Simulation summary

[DFT-LDA] ordered TlInI0.75Cl0.25Br (I4mm) (remark: doubtful: the cell and its end members may not have kept one structure): energy relative to the composition-weighted average of TlInClBr and TlInIBr in their P4mm forms = 8.247 meV/atom
[DFT (PBE)] Tl2In2IClBr2 (P4mm): energy relative to the composition-weighted average of TlInClBr and TlInIBr in their P4mm forms = 4.580 meV/atom